{"compound": "RhSrH₈", "space_group": "I4mm", "method": "DFT-r2SCAN", "magnetic moment per atom [μ_B/atom]": 0.00}
{"compound": "NiLiGe", "space_group": "F4̄3m", "method": "DFT-r2SCAN", "magnetic moment per atom [μ_B/atom]": 0.00}
{"compound": "TcCaO₃", "space_group": "Pnma", "method": "r²SCAN+rVV10", "magnetic moment per atom [μ_B/atom]": 0.00}
{"compound": "Mn2BeAl", "space_group": "Fm-3m", "method": "DFT-r2SCAN", "magnetic moment per atom [μ_B/atom]": 1.58}
{"compound": "CaNaP", "space_group": "P4/nmm", "method": "DFT-r2SCAN", "magnetic moment per atom [μ_B/atom]": 0.00}
{"compound": "Ru₄MgLiSi₂", "space_group": "P4/mmm", "method": "DFT-r2SCAN", "magnetic moment per atom [μ_B/atom]": 0.00}
{"compound": "MoCuRb₂F₆", "space_group": "Fm3̄m", "method": "DFT-PBE", "magnetic moment per atom [μ_B/atom]": 0.00}
{"compound": "IrGe", "space_group": "P63mc", "method": "DFT-r2SCAN", "magnetic moment per atom [μ_B/atom]": 0.00}